Calculated properties

[r2SCAN meta-GGA] interstitial O near the GeO2/Ge(001) interface, within amorphous GeO2, 0.6 Å off interface 1, attached to 2 Ge in charge state q = 0, to 2 Ge in charge state q = -2 (remark: one site in one model; shallow levels aren't counted; the defect moves or rebonds away from this site): stable charge state throughout the Ge band gap = 0.00 e
[HISS] Ge_db + Cl (site back-bonded to three Ge) near the interface of a HfO2 film on a Ge(001) substrate, 0.4 Å beneath the top (001) surface of Ge in contact with HfO2, interface 1 (remark: one site in one model; shallow levels aren't counted; a lower structure may be missing): stable charge state throughout the Ge band gap = 0.00 e